- In$_{2}$Bi (#187), (11$\bar{2}$0) facet, 10.9 Å film: GGA-PBEsol D(E) averaged from about 0.2 eV below to about 0.2 eV above E$_{F}$ 0.476 states/eV per atom
- ZrCoNiSi2 (I-4m2), (100) surface, 5.6 Å film: GGA-PBEsol D(E) averaged from about 0.2 eV below to about 0.2 eV above E$_{F}$ 0.965 states/eV per atom, spin polarisation near the Fermi level -5.91 %, largest single-site spin moment (m$_{max}$) 0.246 Bohr magnetons
- HfN (#194), (10$\bar{1}$0) facet, 13.6 Å film: GGA-PBEsol D(E) averaged from about 0.2 eV below to about 0.2 eV above E$_{F}$ 0.338 states/eV per atom
- YPtGa (#189): r²SCAN D(E) averaged from about 0.2 eV below to about 0.2 eV above E$_{F}$ 0.660 states/eV per atom
- 1T-TaS2 (P-3m1): revPBE D(E) averaged from about 0.2 eV below to about 0.2 eV above E$_{F}$ 0.469 states/eV per atom, mean Fermi speed 5.555 10⁵ m/s
- NiCu, (101) film, about 8 Å thick ({111} on the underlying cubic axes), with Al for the outermost Cu: GGA-PBE D(E) averaged from about 0.2 eV below to about 0.2 eV above E$_{F}$ 0.652 states/eV per atom
- NbReSi (#189), (10$\bar{1}$0) facet, 17.9 Å film: GGA-PBEsol D(E) averaged from about 0.2 eV below to about 0.2 eV above E$_{F}$ 0.570 states/eV per atom
- Heusler LiPd$_{2}$Ge, (110) facet, 8.5 Å film: LDA D(E) averaged from about 0.2 eV below to about 0.2 eV above E$_{F}$ 0.387 states/eV per atom
- AuSn$_{4}$, (001) film, about 10 Å thick, with Pd for the outermost Sn: optB88-vdW (remark: doubtful) D(E) averaged from about 0.2 eV below to about 0.2 eV above E$_{F}$ 0.541 states/eV per atom
- TaNbN$_{2}$ (#164), (10$\bar{1}$0) facet, 5.0 Å film: GGA-PBE D(E) averaged from about 0.2 eV below to about 0.2 eV above E$_{F}$ 0.596 states/eV per atom
- TiAu$_{2}$ (#139): GGA-PBE D(E) averaged from about 0.2 eV below to about 0.2 eV above E$_{F}$ 0.565 states/eV per atom, mean Fermi speed 2.246 10⁵ m/s, spin polarisation near the Fermi level 39.11 %, largest single-site spin moment (m$_{max}$) 0.264 Bohr magnetons
- TaWMo$_{2}$ (#35), (010) facet, 11.4 Å film: LDA D(E) averaged from about 0.2 eV below to about 0.2 eV above E$_{F}$ 0.725 states/eV per atom